First-principles data

## m-HfO2(001) between two Ti3AlC(001) contacts, C atom (bonded to 6 Ti at 2.02 to 2.21 Å; 3.0 Å from the defect's centre; 1.9 Å into the electrode from the electrode's outer plane) at interstitial O (4.1 Å into the electrode from the electrode's outer plane) in a stack
DFT (r2SCAN) results
remark: one small model of the interface; the stack's own moments are left out
Bader charge of C (ground state): -2.27 e

## thermal ALD of TiSi2 on Si-terminated C54-TiSi2(111) from Ti(N(CH3)2)4, then Si2Cl6, then H2, doses: 10 Pa for 2 s then 100 Pa for 10 s then 100 Pa for 10 s, with 5 s purges
a mean-field microkinetic model on r2SCAN+rVV10//rev-vdW-DF2 (worse than guessing on published processes) results
remark: this model missed its lab check; growth from the precursor alone may be false; the model has no sink for the precursor's carbon, so any that stays limits growth; saturation is unsure, as dense layers rebuild the surface; no growth of TiSi2, with solid SiC favoured; that may be false, as this functional puts deposition too far uphill; the precursor alone deposits more if its residues can form a compound
net Si growth per cycle (300 °C): 0.025 atoms/nm²
net Ti growth per cycle (300 °C): 0.023 atoms/nm²

## single indium atom on free-standing graphene with a triple vacancy
RPBE on r2SCAN+rVV10 geometries results
remark: the same calculation in r2SCAN+rVV10 missed its lab check
binding energy (at its deepest site, against the free atom, positive if bound): 1.24 eV
energy relative to the free atom (at the transition state for passing through): -1.47 eV
energy relative to an adatom on the pristine sheet (at its deepest site): -0.88 eV
energy relative to an adatom on the pristine sheet (at the transition state for passing through): -1.10 eV

## an isolated pair of neutral Cu and Pt atoms, lowest electronic state found, head-on collision, by centre-of-mass energy
scalar-relativistic LDA results
remark: not checked against measurements; lacks spin-orbit coupling, which matters here
distance of closest approach (at 1 eV): 1.716 Å
distance of closest approach (at 3 eV): 1.655 Å
distance of closest approach (at 10 eV): 1.520 Å
distance of closest approach (at 30 eV): 1.335 Å
distance of closest approach (at 100 eV): 1.096 Å

## amorphous In-Ga-Zn oxide (In:Ga:Zn = 1:4:1), O atom (bonded to 1 In and 3 Ga; 3.05 Å from the defect) at an O vacancy (charge 0; the missing O was bonded to 1 In and 2 Ga; nearest metals Ga at 1.3 Å, Ga at 1.7 Å, In at 2.5 Å, Ga at 3.1 Å and Ga at 3.4 Å)
DFT (r2SCAN) results
remark: such values missed their lab check; a learned potential made the glass
quadrupole coupling C_Q of ¹⁷O: 1.77 MHz
field-gradient asymmetry η: 0.83

## non-crystalline In–Ga–Zn oxide with [In]:[Ga]:[Zn] = 1:1:4, Zn atom (bonded to 4 O at 1.91 to 2.13 Å), pristine, quenched model 4
DFT (r2SCAN) results
remark: such values missed their lab check; a learned potential made the glass
quadrupole coupling C_Q of ⁶⁷Zn: 23.3 MHz
field-gradient asymmetry η: 0.44

## the reaction SiF* + H* → HF* + Si* on Mo(111)
rev-vdW-DF2 results
remark: not checked against measurements
reaction energy (each species adsorbed separately): 1.03 eV

## Li1 Pd1 in P-6m2, No. 187, geometry optimized at the r²SCAN level
r2SCAN + spin-orbit coupling + Boltzmann transport with a constant mean free path results
remark: not checked against measurements
transverse orbital magnetoresistance Δρ/ρ (averaged over three axes, with field times mean free path at 100 T nm): 0.32 %
transverse orbital magnetoresistance Δρ/ρ (averaged over three axes, with field times mean free path at 1000 T nm): 10 %
longitudinal orbital magnetoresistance Δρ/ρ (averaged over three axes, with field times mean free path at 100 T nm): 0.008 %
longitudinal orbital magnetoresistance Δρ/ρ (averaged over three axes, with field times mean free path at 1000 T nm): 0.25 %

## InAl7N8 in Cm, Zn on In's site, an ordered alloy, with the pure elements as reservoirs
hybrid DFT (HSE06) results
remark: a lower state may be missing; not checked against measurements
formation energy with Fermi level in mid gap: -0.15 eV
most stable charge with Fermi level in mid gap: -1 e
formation energy with Fermi level at valence band top (charge +1): 1.10 eV
formation energy with Fermi level at valence band top (charge 0): 1.27 eV
formation energy with Fermi level at valence band top (charge -1): 2.12 eV

## Si0.5Ge0.5(100)-2×1 with one H saturating the dangling bond of each dimer atom, etch step (*Ge)2Si(OH)2 + H2O(g) → (*Ge)Si(OH)3 + *GeH (H2O breaking the Si-Ge back bond; once the site has reacted with 1 H2O), site: Si, initial bonds: O 1.64 Å, O 1.65 Å, Ge 2.38 Å, Ge 2.39 Å, bond broken: 2.38 Å, cell area: 1.22 nm²
HSE06-D3(BJ)//r2SCAN+rVV10 results
remark: its k-points omit Γ, so the gap may be too wide; one random arrangement of the alloy
calculated gap of the thin slab with its surface states (before the step): 2.05 eV
highest occupied level of the slab (before the step, relative to vacuum): -5.15 eV
lowest unoccupied level of the slab (before the step, relative to vacuum): -3.10 eV
calculated gap of the thin slab with its surface states (at the transition state): 1.68 eV
calculated gap of the thin slab with its surface states (with the products adsorbed): 2.14 eV

## glassy AlN, reaction Al-N + H2O → Al-OH + H-N of one molecule with one Al-N bond, attack at the Al of one AlN4 unit, 1.87 Å bond taken as typical, leaving N shared by 3 Al at 110° and 114° to this bond
PBE0-D3(BJ) on r2SCAN+rVV10 geometries results
remark: the same calculation in r2SCAN+rVV10 missed its lab check on reaction energies; a learned potential made the glass; other bonds change too; the search is unsure in glasses with a metal; the molecule falls apart with no barrier; the attacked bond doesn't fully break
reaction energy (from the free gas and the empty glass, negative if favourable): -0.19 eV

## C2* on Al/Sc-terminated Al3Sc(111) precovered with 13.8 Al*/nm², surface cell area 1.16 nm²
r2SCAN+rVV10//rev-vdW-DF2 results
remark: the same calculation in rev-vdW-DF2 missed its lab check on clean surfaces; the surface itself rearranges
change in adsorption energy from the clean surface (positive if weaker): 0.52 eV

## wurtzite GaN with Sc on 50% of the cation sites, (0001) film at +1% biaxial strain, one quasi-random Ga24Sc24N48 cell, uniform polarization reversal through the layered hexagonal structure
r2SCAN+rVV10 results
spontaneous polarization (half the charge switched along c): 91.9 μC/cm²
mean travel of the anions relative to the cations: 0.916 Å
effective charge of an anion over its travel: -3.17 e

## the reaction SiICH3* → SiCH3* + I* on Si-terminated tetragonal WSi2(112)
rev-vdW-DF2 results
remark: this method missed its lab check; the saddle is mainly another motion than the bond's breaking
activation barrier from the adsorbed reactant: 0.13 eV

## (110) face of tantalum with one molybdenum atom incorporated substitutionally in its first atomic layer
r2SCAN+rVV10 on rescaled rev-vdW-DF2 geometries results
remark: the same calculation in rev-vdW-DF2 missed its lab check on pure metals
substitution energy (Mo taken from solid Mo, Ta returned to solid Ta): -0.18 eV
segregation energy (from the like site 4.6 Å deep, negative if this site is favored): 0.22 eV

## HN(CH3)2* → N(CH3)2* + H* on Cu(111)
RPBE//rev-vdW-DF2 results
activation barrier from the adsorbed reactant: 1.68 eV
energy of the transition state relative to the gas-phase reactant: 1.62 eV

## non-crystalline In–Ga–Zn oxide with [In]:[Ga]:[Zn] = 1:2:1, Ga atom (bonded to 5 O; 3.79 Å from the defect) at an O vacancy (charge 0; the missing O was bonded to 1 In, 2 Ga and 1 Zn; nearest metals In at 1.4 Å, Ga at 1.8 Å, Zn at 2.5 Å, Ga at 2.5 Å and Ga at 3.5 Å)
LAK on r2SCAN geometries results
remark: such values missed their lab check; a learned potential made the glass
quadrupole coupling C_Q of ⁷¹Ga: -10.1 MHz

## P adatom on free-standing monolayer 2H-MoSe2
rev-vdW-DF2 results
most stable charge with Fermi level in mid gap: 0.00 e

## bare W(110) versus amorphous Si3N4 with 4.3 NH2 and 4.3 NH per nm², initial uptake of Mo(CO)6 after the inhibitor 1,3-dimethylimidazol-2-ylidene (100 Pa; a layer with a one-molecule gap in each cell wherever it stays), precursor at 10 Pa
transition-state theory on rev-vdW-DF2//r2SCAN+rVV10 (no better than guessing on published processes) results
remark: this method missed its lab check on sticking probabilities; first steps on ideal surfaces, not a film's selectivity; one patch of a glass that a learned potential made; the slab has a lower form; this approach missed its lab check on selectivity; uptake on W(110) may be too high
log10 of the uptake rate on W(110) over that on Si3N4 (150 °C): 13.2
log10 of the uptake rate on W(110) over that on Si3N4 (250 °C): 11.5
log10 of the uptake rate on W(110) over that on Si3N4 (350 °C): 10.3

## the reaction Ir(MeCp)(cod)* → Ir(MeCp)* + cod* on Ir(211), cod: 1,5-cyclooctadiene
rev-vdW-DF2 results
remark: this method puts whole depositions too far uphill
reaction energy (each species adsorbed separately): -1.41 eV

## amorphous InGaZnO4 of low density (5.24 g/cm³), In atom (neighbours O at 2.06, 2.07, 2.11 and 2.30 Å; H at 1.79 Å; nearest metal Ga at 3.04 Å; 1.79 Å from the defect) at an O vacancy holding two H (charge +2; as one H on metal and a hydroxyl; the missing O was bonded to 2 In and 2 Zn; nearest metals In at 2.0 Å, In at 2.2 Å, Zn at 2.2 Å, Zn at 2.3 Å and Ga at 3.4 Å)
DFT (r2SCAN) results
remark: not checked against measurements; a learned potential made the glass; without the cell's charged background, about 0.2 eV higher per unit of positive charge; with the core hole its sign may differ
initial-state In 1s binding-energy shift (relative to its element's mean in the defect-free film): 0.44 eV
initial-state In 1s binding-energy shift (relative to the same atom without the defect): 0.81 eV

## Ti(NH3)Br3(ads) → Ti(NH2)Br3(ads) + H(ads) on TiN(100) with mixed N/Ti termination
r2SCAN+rVV10//rev-vdW-DF2 results
remark: this method puts whole depositions too far uphill
reaction energy (each species adsorbed separately): -0.71 eV

## SiO2/Al0.25Ga0.75N stack with interfaces on the polar Al0.25Ga0.75N faces, mean line of the regular Al atoms inside the Al0.25Ga0.75N in a stack
PBEsol on HSE06 geometries results
remark: one small model of the interface; the frozen core made Al's shifts 12% off in test molecules
standard deviation over atoms of the initial-state Al 2p shift: 0.14 eV

## amorphous Al2O3 with 7.2 OH per nm², reaction [C6H6N]* + Mo(PhEt)2 → [C6H6N]Mo(PhEt)* + PhEt (Mo(PhEt)2 = bis(ethylbenzene)molybdenum) at a full inhibitor layer of aniline (bound by aniline + OH* → C6H6N* + H2O; 4.5 per nm²), 1.11 nm² cell
rev-vdW-DF2//r2SCAN+rVV10 results
remark: not checked against measurements; one patch of a glass that a learned potential made; the slab has a lower form
reaction energy (from the separated reactants to the adsorbed products): 1.60 eV
reaction energy (from the separated reactants to the separated products): 2.10 eV

## gas-phase dissociative ionization e⁻ + Fe(CO)3(NCMe) → Fe(CO)3 + MeCN⁺ + 2 e⁻, NCMe: acetonitrile
ωB97M-V//ωB97X-D3(BJ) results
remark: not checked against measurements
thermochemical threshold energy at 0 K: 13.03 eV

## gaseous YBr, name: yttrium monobromide
CCSD(T)//ωB97X-D3(BJ) results
remark: not checked against measurements
vertical ionization energy: 6.64 eV
adiabatic ionization energy: 6.62 eV
vertical electron affinity: 0.52 eV
adiabatic electron affinity: 0.67 eV
anion vertical detachment energy: 0.73 eV

## amorphous Si3N4 with 4.3 NH2 and 4.3 NH per nm², reaction [C2H3O2]* + Hf(NMe2)4 → NMe2* + [C2H3O2]Hf(NMe2)3 (Hf(NMe2)4 = tetrakis(dimethylamido)hafnium) at a full inhibitor layer of acetic acid (bound by AcOH + NH2* → C2H3O2* + NH3; 4.3 per nm²), less one molecule per cell,, 1.16 nm² cell, gas at 10 Pa
transition-state theory on HSE06-D3(BJ)//r2SCAN+rVV10 results
remark: not checked against measurements; from a constrained structure, not a true saddle; its edge-sharing tetrahedra may be unusually reactive; one patch of a glass that a learned potential made; the slab has a lower form; with estimated vibrations
log10 of the rate constant of the reaction from the adsorbed state in s⁻¹ (250 °C): -2.1

## amorphous In-Ga mixed oxide with a molar In-to-Ga ratio of 1:2, Ga atom (bonded to 4 O; 3.94 Å from the defect) at an O vacancy holding two H (charge +2; as one H on metal and a hydroxyl; the missing O was bonded to 4 Ga; nearest metals Ga at 1.8 Å, Ga at 2.0 Å, Ga at 2.2 Å, Ga at 2.2 Å and Ga at 3.3 Å)
DFT (r2SCAN) results
remark: such values missed their lab check; a learned potential made the glass
quadrupole coupling C_Q of ⁷¹Ga: -15.6 MHz
field-gradient asymmetry η: 0.45

## the gas-phase reaction TiF3(OH) → TiF3 + OH
ωB97M-V//PBE0-D3(BJ) results
remark: not checked against measurements
bond dissociation enthalpy at 298 K: 431.7 kJ/mol
Gibbs energy of reaction at 298 K and 1 bar: 390 kJ/mol
Gibbs energy of reaction at 500 K and 1 bar: 362 kJ/mol
Gibbs energy of reaction at 700 K and 1 bar: 334 kJ/mol

## dissociative attachment of a free electron to SeOF3 (gas phase, products SeOF2⁻ and F)
PBE0-D3(BJ)//ωB97X-D3(BJ) results
remark: not checked against measurements
thermochemical threshold energy at 0 K: -1.09 eV

## tetragonal (P42/nmc) Hf0.5Zr0.5O2 co-doped with Gd on 6.25% and Ge on 3.12% of the cation sites, with compensating vacancies on 1.56% of the O sites, cell and ions relaxed to zero stress, single Zr15Hf14Gd2GeO63 SQS cell
r2SCAN+rVV10 results
remark: this method missed its lab check
energy relative to the polar Pca21 phase: -12.1 meV per formula unit

## C(CH2CH3)CH2CH2CHCH ring adsorbed on Al/Ni-terminated NiAl(110)
r2SCAN+rVV10//rev-vdW-DF2 results
remark: the same calculation in rev-vdW-DF2 missed its lab check
formation energy (against CH4(g) and H2(g)): 6.85 eV